DFT results

Crystal	Symmetry	Theory	K_0 [GPa]	measured
trigonal InGeSbO6	P321, No. 150	r2SCAN+rVV10	206	-
L12 Ni3Ge	Pm-3m, No. 221	r2SCAN	215	-
monoclinic Tc4N	P2/m, No. 10	r2SCAN	330	-
tetragonal AlFe10Mn4B4	P-4m2, No. 115	r2SCAN	197	-
SiO2	I-42d	r2SCAN	26	SiO2 (amorphous, fused silica): bulk modulus 37 GPa (298 K, adiabatic)
rhombohedral Sn3In3Cd2O12	R3, No. 146	PBEsol	150	-
LaCoSi	P4/nmm	r2SCAN	50	-
hexagonal Ta2SiC	P63/mmc, No. 194	r2SCAN	237	-
trigonal Mg3S4	P-3m1, No. 164	r2SCAN	72	-
InGaN2	Pna21	r2SCAN+rVV10	170	-
tetragonal Fe2LaBaO5	P4/mmm, No. 123	r2SCAN	143	-
antiperovskite AlTi3N	-	r2SCAN	174	-